Computed values

Formula & Space group & Theory & Cell length a [angstrom] & Unit-cell edge length c [angstrom] & Density [g/cm³] & Nearest-neighbor distance averaged over all atoms [angstrom] & min. internuclear distance [angstrom] \\
\hline
AlInAsSb & R3m, rhombohedral & DFT-PBE & 4.392 & 21.40 & 4.716 & 2.583 & 2.477 \\